1. AlN, Mg incorporated on the Al sublattice, q = -1, defect density 1×10²⁰ cm⁻³, without phonon-carrier scattering, orientational average: r2SCAN + T-matrix and Boltzmann transport (remark: this method missed its lab check on dopants that give free carriers; the defect's scattering is probably a little low) phonon thermal conductivity at room temperature with mean free paths limited to 20 nm by boundary scattering 33.9 W m⁻¹ K⁻¹, phonon thermal conductivity at room temperature with mean free paths limited to 100 nm by boundary scattering 86.4 W m⁻¹ K⁻¹, phonon thermal conductivity at room temperature with mean free paths limited to 1000 nm by boundary scattering 178 W m⁻¹ K⁻¹
2. zinc-blende BN, Zn incorporated on the B sublattice, q = -1, n_def = 1 × 10²⁰ cm⁻³, no scattering by free carriers: PBEsol (partly with r2SCAN force constants) + T-matrix and Boltzmann transport (remark: the same calculation in r2SCAN missed its lab check on dopants that give free carriers; the defect's scattering is probably a little low) phonon thermal conductivity at room temperature with defect-induced force-constant changes but no mass difference 530 W m⁻¹ K⁻¹
3. C [Fd-3m], interstitial N, charge +1, no free-carrier scattering: HSE06 (partly with r2SCAN force constants) + T-matrix and Boltzmann transport (remark: the same calculation in r2SCAN missed its lab check on dopants that give free carriers; rough, as it's largely extrapolated to long waves; from a small supercell, whose images affect the defect strongly) phononic thermal conductivity at room temperature with 1 × 10²¹ defects per cubic centimetre 180 W m⁻¹ K⁻¹
4. alpha-Al2O3 [R-3c], As on O's site, charge +5, As relaxed off the site, like an interstitial beside a vacancy, no free-carrier scattering, 1e20 defects/cm³, averaged over directions: r2SCAN + T-matrix and Boltzmann transport (remark: this method missed its lab check on dopants that give free carriers; the defect's scattering is probably a little low) phonon thermal conductivity at room temperature with defect-induced force-constant changes but no mass difference 23.5 W m⁻¹ K⁻¹
5. zinc-blende BP [No. 216], Ta incorporated on the B sublattice, defect charge +2, Ta in a relaxed off-site position, scattering by free carriers excluded, 1e20 defects per cm³: PBEsol (partly with r2SCAN force constants) + T-matrix and Boltzmann transport (remark: the same calculation in r2SCAN missed its lab check on dopants that give free carriers; from a small supercell, whose images affect the defect strongly) κ_L (300 K, defect mass perturbation only) 124 W m⁻¹ K⁻¹, phonon thermal conductivity at room temperature with defect-induced force-constant changes but no mass difference 194 W m⁻¹ K⁻¹
6. monoclinic HfO2 [No. 14], P incorporated on the Hf sublattice, charge +1, P relaxed off the site, no free-carrier scattering, 1e20 defects/cm³, axes a < b < c: HSE06 (partly with r2SCAN force constants) + T-matrix and Boltzmann transport (remark: the same calculation in r2SCAN missed its lab check on dopants that give free carriers; the defect's scattering is probably a little low; the host's anharmonic force constants fit less well than usual) lattice contribution to the thermal conductivity parallel to a at room temperature 8.91 W m⁻¹ K⁻¹, κ_L along b at room temperature 9.30 W m⁻¹ K⁻¹, κ_ph (⊥ ab, T = 300 K) 7.89 W m⁻¹ K⁻¹
7. wurtzite GaN [P63mc], W on Ga's site, charge +3, no free-carrier scattering, averaged over directions: PBEsol (partly with r2SCAN force constants) + T-matrix and Boltzmann transport (remark: the same calculation in r2SCAN missed its lab check on dopants that give free carriers; the defect's scattering is probably a little low; from a small supercell, whose images affect the defect strongly) phonon thermal conductivity at room temperature and a defect density of 1 × 10¹⁷ cm⁻³ 224 W m⁻¹ K⁻¹, lattice thermal conductivity at room temperature for a defect concentration of 1 × 10¹⁸ cm⁻³ 216 W m⁻¹ K⁻¹, k_L (300 K, defect conc. 1e19 cm⁻³) 172 W m⁻¹ K⁻¹, κ_latt(300 K) at a defect concentration of 1×10²⁰ cm⁻³ 83.9 W m⁻¹ K⁻¹, phononic thermal conductivity at room temperature with 1 × 10²¹ defects per cubic centimetre 29.4 W m⁻¹ K⁻¹
8. β-Si3N4 [No. 176], Cr incorporated on the Si sublattice, charge state 0, 2 unpaired spins, isotropic average: r2SCAN + T-matrix and Boltzmann transport (remark: this method missed its lab check; leaves out scattering by the defect's spin or reorientation; this method makes the pure crystal's conductivity far too high) phonon thermal conductivity at room temperature and a defect density of 1 × 10¹⁷ cm⁻³ 205 W m⁻¹ K⁻¹, lattice thermal conductivity at room temperature for a defect concentration of 1 × 10¹⁸ cm⁻³ 201 W m⁻¹ K⁻¹, k_L (300 K, defect conc. 1e19 cm⁻³) 178 W m⁻¹ K⁻¹, κ_latt(300 K) at a defect concentration of 1×10²⁰ cm⁻³ 106 W m⁻¹ K⁻¹, phononic thermal conductivity at room temperature with 1 × 10²¹ defects per cubic centimetre 44.2 W m⁻¹ K⁻¹
9. AlSb [F-43m]: HSE06 (partly with r2SCAN force constants) + Boltzmann transport (3- and 4-phonon scattering) (remark: only informally compared with measurements) κ_ph at room temperature for monoisotopic material 73.0 W m⁻¹ K⁻¹
10. rhombohedral ZnInGaO4 [No. 160], isotropic average, assuming an ordered atomic arrangement: PBEsol (partly with r2SCAN force constants) + Boltzmann transport (3- and 4-phonon and isotope scattering) (remark: not checked against measurements; the real, disordered material conducts heat much less well) phonon thermal conductivity at room temperature with mean free paths limited to 20 nm by boundary scattering 5.47 W m⁻¹ K⁻¹, phonon thermal conductivity at room temperature with mean free paths limited to 100 nm by boundary scattering 9.84 W m⁻¹ K⁻¹, phonon thermal conductivity at room temperature with mean free paths limited to 1000 nm by boundary scattering 16.7 W m⁻¹ K⁻¹
11. 3C-SiC [F-43m], Sb on Si's site, charge +1, no free-carrier scattering: PBEsol (partly with r2SCAN force constants) + T-matrix and Boltzmann transport (remark: the same calculation in r2SCAN missed its lab check on dopants that give free carriers; the defect's scattering is probably a little low; may not be converged in the phonon mesh; rough, as it's largely extrapolated to long waves; from a small supercell, whose images affect the defect strongly) phononic thermal conductivity at room temperature with 1 × 10²¹ defects per cubic centimetre 64.4 W m⁻¹ K⁻¹
12. wurtzite BeO [No. 186], Li incorporated on the Be sublattice, q = -1, without phonon-carrier scattering, orientational average: r2SCAN + T-matrix and Boltzmann transport (remark: this method missed its lab check on dopants that give free carriers; the defect's scattering is probably a little low) phonon thermal conductivity at room temperature and a defect density of 1 × 10¹⁷ cm⁻³ 353 W m⁻¹ K⁻¹, lattice thermal conductivity at room temperature for a defect concentration of 1 × 10¹⁸ cm⁻³ 351 W m⁻¹ K⁻¹, k_L (300 K, defect conc. 1e19 cm⁻³) 333 W m⁻¹ K⁻¹, κ_latt(300 K) at a defect concentration of 1×10²⁰ cm⁻³ 234 W m⁻¹ K⁻¹, phononic thermal conductivity at room temperature with 1 × 10²¹ defects per cubic centimetre 102 W m⁻¹ K⁻¹
13. InP, H interstitial, q = +1, without phonon-carrier scattering: r2SCAN + T-matrix and Boltzmann transport (remark: this method missed its lab check on dopants that give free carriers; the defect's scattering is probably a little low; rough, as an atom is too loosely held to be harmonic) phonon thermal conductivity at room temperature and a defect density of 1 × 10¹⁷ cm⁻³ 63.4 W m⁻¹ K⁻¹, lattice thermal conductivity at room temperature for a defect concentration of 1 × 10¹⁸ cm⁻³ 58.2 W m⁻¹ K⁻¹, k_L (300 K, defect conc. 1e19 cm⁻³) 41.4 W m⁻¹ K⁻¹, κ_latt(300 K) at a defect concentration of 1×10²⁰ cm⁻³ 21.4 W m⁻¹ K⁻¹, phononic thermal conductivity at room temperature with 1 × 10²¹ defects per cubic centimetre 8.04 W m⁻¹ K⁻¹
14. GaSb, C incorporated on the Ga sublattice, q = +1, without phonon-carrier scattering: PBEsol (partly with r2SCAN force constants) + T-matrix and Boltzmann transport (remark: the same calculation in r2SCAN missed its lab check on dopants that give free carriers; the defect's scattering is probably a little low; the host's gap nearly or wholly closes in this functional; sensitive to a small gap between the defect's levels) phonon thermal conductivity at room temperature and a defect density of 1 × 10¹⁷ cm⁻³ 29.9 W m⁻¹ K⁻¹, lattice thermal conductivity at room temperature for a defect concentration of 1 × 10¹⁸ cm⁻³ 29.7 W m⁻¹ K⁻¹, k_L (300 K, defect conc. 1e19 cm⁻³) 28.1 W m⁻¹ K⁻¹, κ_latt(300 K) at a defect concentration of 1×10²⁰ cm⁻³ 20.6 W m⁻¹ K⁻¹, phononic thermal conductivity at room temperature with 1 × 10²¹ defects per cubic centimetre 10.6 W m⁻¹ K⁻¹
15. bixbyite In2O3 [Ia-3], As on O's site, charge +1, As relaxed off the site, no free-carrier scattering, 1e20 defects/cm³: r2SCAN + T-matrix and Boltzmann transport (remark: this method missed its lab check on dopants that give free carriers) κ_L (300 K, defect mass perturbation only) 13.1 W m⁻¹ K⁻¹
16. zinc-blende GaAs [F-43m], Sn on As's site, charge -1, no free-carrier scattering, 1e20 defects/cm³: PBEsol (partly with r2SCAN force constants) + T-matrix and Boltzmann transport (remark: the same calculation in r2SCAN missed its lab check on dopants that give free carriers) κ_L (300 K, defect mass perturbation only) 32.1 W m⁻¹ K⁻¹
17. Si, Nb at a substitutional site, defect charge +1, Nb in a relaxed off-site position, scattering by free carriers excluded, 1e20 defects per cm³: PBEsol (partly with r2SCAN force constants) + T-matrix and Boltzmann transport (remark: the same calculation in r2SCAN missed its lab check on dopants that give free carriers; from a small supercell, whose images affect the defect strongly) κ_L (300 K, defect mass perturbation only) 75.1 W m⁻¹ K⁻¹, phonon thermal conductivity at room temperature with defect-induced force-constant changes but no mass difference 70.2 W m⁻¹ K⁻¹
18. GaP, H interstitial, q = +1, n_def = 1 × 10²⁰ cm⁻³, no scattering by free carriers: PBEsol (partly with r2SCAN force constants) + T-matrix and Boltzmann transport (remark: the same calculation in r2SCAN missed its lab check on dopants that give free carriers; the defect's scattering is probably a little low; rough, as an atom is too loosely held to be harmonic) lattice thermal conductivity at room temperature with defect scattering from force-constant changes only (defect mass neglected) 29.5 W m⁻¹ K⁻¹
19. MgO, In incorporated on the Mg sublattice, q = +1, n_def = 1 × 10²⁰ cm⁻³, no scattering by free carriers: PBEsol (partly with r2SCAN force constants) + T-matrix and Boltzmann transport (remark: the same calculation in r2SCAN missed its lab check on dopants that give free carriers) κ_L (300 K, defect mass perturbation only) 44.0 W m⁻¹ K⁻¹
20. wurtzite ZnO [P63mc], Zr on Zn's site, charge +2, no free-carrier scattering, 1e20 defects/cm³, averaged over directions: r2SCAN + T-matrix and Boltzmann transport (remark: this method missed its lab check on dopants that give free carriers; the defect's scattering is probably a little low; the change in the bonds probably reaches beyond the atoms calculated) phonon thermal conductivity at room temperature with mean free paths limited to 20 nm by boundary scattering 9.13 W m⁻¹ K⁻¹, phonon thermal conductivity at room temperature with mean free paths limited to 100 nm by boundary scattering 16.0 W m⁻¹ K⁻¹, phonon thermal conductivity at room temperature with mean free paths limited to 1000 nm by boundary scattering 23.1 W m⁻¹ K⁻¹
21. zinc-blende AlP [F-43m], H on P's site, charge +2, H relaxed off the site, no free-carrier scattering, 1e20 defects/cm³: r2SCAN + T-matrix and Boltzmann transport (remark: this method missed its lab check on dopants that give free carriers; the defect's scattering is probably a little low) phonon thermal conductivity at room temperature with defect-induced force-constant changes but no mass difference 39.3 W m⁻¹ K⁻¹
22. zinc-blende GeSi [No. 216], Cu incorporated on the Ge sublattice, ordered model, q = -1, without phonon-carrier scattering: HSE06 (partly with r2SCAN force constants) + T-matrix and Boltzmann transport (remark: the same calculation in r2SCAN missed its lab check on dopants that give free carriers; rough, as it's largely extrapolated to long waves; rough, as its electronic state depends on the k-points; the real, disordered material conducts heat much less well; the force constants are rough) phononic thermal conductivity at room temperature with 1 × 10²¹ defects per cubic centimetre 8.46 W m⁻¹ K⁻¹
23. Ge, Y at a substitutional site, defect charge +1, Y in a relaxed off-site position, scattering by free carriers excluded, 1e20 defects per cm³: r2SCAN + T-matrix and Boltzmann transport (remark: this method missed its lab check on dopants that give free carriers; rough, as an atom is too loosely held to be harmonic; sensitive to a small gap between the defect's levels) phonon thermal conductivity at room temperature with mean free paths limited to 20 nm by boundary scattering 5.57 W m⁻¹ K⁻¹, phonon thermal conductivity at room temperature with mean free paths limited to 100 nm by boundary scattering 9.30 W m⁻¹ K⁻¹, phonon thermal conductivity at room temperature with mean free paths limited to 1000 nm by boundary scattering 13.0 W m⁻¹ K⁻¹
24. β-Ga2O3, Ta incorporated on the Ga sublattice, Ga(oct) site, q = +2, N_def = 1×10²⁶ m⁻³, no scattering by free electrons or holes, cell edges a > c > b: HSE06 (partly with r2SCAN force constants) + T-matrix and Boltzmann transport (remark: the same calculation in r2SCAN missed its lab check on dopants that give free carriers; the defect's scattering is probably a little low) lattice contribution to the thermal conductivity parallel to a at room temperature 9.56 W m⁻¹ K⁻¹, κ_L along b at room temperature 14.9 W m⁻¹ K⁻¹, κ_ph (⊥ ab, T = 300 K) 12.5 W m⁻¹ K⁻¹
25. monoclinic ZrO2 [P21/c], Sb on Zr's site, charge +1, no free-carrier scattering, 1e20 defects/cm³, axes a < b < c: PBEsol (partly with r2SCAN force constants) + T-matrix and Boltzmann transport (remark: the same calculation in r2SCAN missed its lab check on dopants that give free carriers; the defect's scattering is probably a little low; the host's anharmonic force constants fit less well than usual) lattice contribution to the thermal conductivity parallel to a at room temperature 8.65 W m⁻¹ K⁻¹, κ_L along b at room temperature 10.4 W m⁻¹ K⁻¹, κ_ph (⊥ ab, T = 300 K) 7.88 W m⁻¹ K⁻¹
26. InAs, N incorporated on the As sublattice, uncharged defects, concentration 1×10^20 cm^-3: PBEsol (partly with r2SCAN force constants) + T-matrix and Boltzmann transport (remark: the same calculation in r2SCAN missed its lab check; the host's gap nearly or wholly closes in this functional) phonon thermal conductivity at room temperature with mean free paths limited to 20 nm by boundary scattering 2.67 W m⁻¹ K⁻¹, phonon thermal conductivity at room temperature with mean free paths limited to 100 nm by boundary scattering 5.35 W m⁻¹ K⁻¹, phonon thermal conductivity at room temperature with mean free paths limited to 1000 nm by boundary scattering 10.3 W m⁻¹ K⁻¹
27. tetragonal rutile SnO2, tin vacancies, q = -4, defect density 1×10²⁰ cm⁻³, without phonon-carrier scattering, orientational average: r2SCAN + T-matrix and Boltzmann transport (remark: this method missed its lab check on dopants that give free carriers; the defect's scattering is probably a little low; the change in the bonds probably reaches beyond the atoms calculated; a lower structure may have been missed; this charge state may not be the stable one) phonon thermal conductivity at room temperature with mean free paths limited to 20 nm by boundary scattering 8.20 W m⁻¹ K⁻¹, phonon thermal conductivity at room temperature with mean free paths limited to 100 nm by boundary scattering 12.7 W m⁻¹ K⁻¹, phonon thermal conductivity at room temperature with mean free paths limited to 1000 nm by boundary scattering 18.2 W m⁻¹ K⁻¹
28. AlAs, C incorporated on the Al sublattice, q = +1, n_def = 1 × 10²⁰ cm⁻³, no scattering by free carriers: HSE06 (partly with r2SCAN force constants) + T-matrix and Boltzmann transport (remark: the same calculation in r2SCAN missed its lab check on dopants that give free carriers; the defect's scattering is probably a little low) phonon thermal conductivity at room temperature with defect-induced force-constant changes but no mass difference 49.2 W m⁻¹ K⁻¹